SiP (space group #164) was studied in rev-vdW-DF2, where its softest optical mode frequency at q = 0 (negative if unstable) equals 106.5 cm-1, its average lattice thermal conductivity at 300 K equals 57.93 W m-1 K-1, its κ$_{lat}$ ⊥ c at 300 K equals 84.72 W m-1 K-1, its c-axis component of the lattice thermal conductivity tensor at 300 K equals 4.347 W m-1 K-1 and its mean κ$_{lat}$ of the monoisotopic crystal at T = 300 K equals 59.28 W m-1 K-1.

AlIn$_3$SbP$_3$ (space group #25) was studied in DFT (PBEsol), where its softest optical mode frequency at q = 0 (negative if unstable) equals 59.03 cm-1.

Within DFT (PBEsol), AlGaN$_2$ (space group #166) (at p = 3 GPa) is found to have a softest optical mode frequency at q = 0 (negative if unstable) of 202.0 cm-1.

OsThH$_6$ (space group #166) (at p = 4 GPa) was studied in DFT (r2SCAN), where its softest optical mode frequency at q = 0 (negative if unstable) equals 74.07 cm-1, its one-third of the trace of the high-frequency dielectric tensor equals 8.342, its polarization-averaged long-wavelength refractive index equals 2.888 and its double refraction (n$_e$ − n$_o$) equals 0.068.

Within DFT (r2SCAN), TaBiSrBaO$_6$ (space group #8) is found to have a softest optical mode frequency at q = 0 (negative if unstable) of -29.47 cm-1.

Within hybrid DFT (HSE06), Au$_2$Cs$_4$SbAs (space group #38) is found to have a softest optical mode frequency at q = 0 (negative if unstable) of 28.57 cm-1.

Within PET-OMat-S (machine-learned potential), ZnHgCd$_2$S$_4$ (space group #25) is found to have a softest optical mode frequency at q = 0 (negative if unstable) of 31.36 cm-1.

Within DFT (PBEsol), BiNa$_2$CsBr$_6$ (space group #146) (biaxial ε$_∥$ = -1.2%, (0001) plane) is found to have a softest optical mode frequency at q = 0 (negative if unstable) of 29.81 cm-1, a one-third of the trace of the high-frequency dielectric tensor of 3.521, a polarization-averaged long-wavelength refractive index of 1.876 and a double refraction (n$_e$ − n$_o$) of -0.010.

Within DFT (r2SCAN), AlScN$_2$ (space group #123) (at p = 6 GPa) is found to have a softest optical mode frequency at q = 0 (negative if unstable) of 190.8 cm-1.

Ag$_3$SO$_4$F (space group #215) was studied in PET-MAD-S 1.6 (machine-learned potential), where its softest optical mode frequency at q = 0 (negative if unstable) equals 27.46 cm-1.

Sn$_4$Cu$_2$In (space group #166) (biaxial ε$_∥$ = +1%, (11-20) plane) was studied in DFT (r2SCAN), where its softest optical mode frequency at q = 0 (negative if unstable) equals 51.46 cm-1.

Within DFT (LDA), ZnAuNiY (space group #160) (biaxial ε$_∥$ = +2.25%, (0001) plane) is found to have a softest optical mode frequency at q = 0 (negative if unstable) of 95.84 cm-1.

MgPtAs (space group F-43m) was studied in hybrid DFT (HSE06), where its softest optical mode frequency at q = 0 (negative if unstable) equals 121.6 cm-1.

cubic Al$_3$Zr (at p = 3 GPa) was studied in hybrid DFT (HSE06), where its softest optical mode frequency at q = 0 (negative if unstable) equals 228.3 cm-1.

Ni$_3$Ti$_5$ (space group #123) was studied in MACE-MPA-0 (machine-learned potential), where its softest optical mode frequency at q = 0 (negative if unstable) equals 69.16 cm-1.

Within DFT (LDA), AgAuCl$_6$ (space group #149) ([0001], [1-100] shear strain component = +3.38%) is found to have a softest optical mode frequency at q = 0 (negative if unstable) of 62.39 cm-1.